Calculated properties

[r2SCAN meta-GGA] Mn2TbGe2 (103) (I4/mmm): work function = 3.93 eV
[r2SCAN meta-GGA] Sn2Ba3N2 (100) (P21/m): work function = 3.24 eV
[r2SCAN meta-GGA] Heusler MnNi2Sb (211) (Fm-3m): work function = 4.37 eV
[r2SCAN meta-GGA] CoMnB (101) (Fmmm): work function = 4.15 eV
[r2SCAN meta-GGA] Mo3B (010) (Cmcm): work function = 4.68 eV
[r²SCAN+rVV10] In4Pd (111) (P4/nbm): work function = 4.04 eV
[r²SCAN+rVV10] SnS (tin(II) sulfide) (Cmcm), (010)-oriented surface: work function = 5.71 eV; vs expt.: SnS (Pnma): work function = 4.32 eV (single crystal, 300 K, XPS secondary electron cutoff)
[r2SCAN meta-GGA] MnFeGa (Pnma), (100) surface: work function = 4.10 eV